Calculated properties

* Y6Rh2Al (Immm): r²SCAN incompressibility 66 GPa
* ScZn2 (P63/mmc): r²SCAN incompressibility 92 GPa
* SnZr4AsN2 (P-6m2): r²SCAN incompressibility 160 GPa
* Rh4CrMo (Amm2): r²SCAN incompressibility 248 GPa